When a freestanding anatase-phase (I41/amd) TiO₂ nanosheet with (100) faces and 8 cation layers (2×1 cell, with 3 × (O added as a peroxide) on each face per 72 Å² cell) is calculated with one-shot HSE06 on r2SCAN+rVV10 orbitals and geometries (remark: not checked against measurements; these methods wrongly put other TiO2 phases below rutile), the E − E(bulk P42/mnm rutile + free O₂) at 0 K is 283.8 meV per cation and the bulk energy of the corresponding polymorph with respect to rutile (P42/mnm) is -90.5 meV per cation.